{"formula": "MoTe15O48", "sg": "R-3", "xc": "r²SCANh", "computed band gap with SOC [eV]": 3.02, "volumetric mass density [g cm⁻³]": 6.29, "signed distance to the hull of all other phases (positive above) [meV per atom]": 8}
{"formula": "Be4Al6O12S", "sg": "I-43m", "xc": "HSE06", "computed E_gap [eV]": 5.5}